We ran HISS on Pt2Ni3 (#6) and found that its calculated band gap is 0.00 eV.
We ran PBEsol+DMFT on a (0 1 0)-oriented surface of Ag2CrGaF8 (#65) (11.4 Å slab) and found that its calculated band gap is 2.43 eV.
We ran r2SCAN+D3(BJ) on SrBiSe2F (#129) and found that its volume is 24.9 Å³ per atom.
We ran MS2 on HfZr5Au2N2 (I4/mmm) (remark: doubtful: it includes the strain energy of another functional's geometry) and found that its energy of mixing from Hf3AuN and Zr3AuN in the Pm-3m structure is -0.960 meV/atom.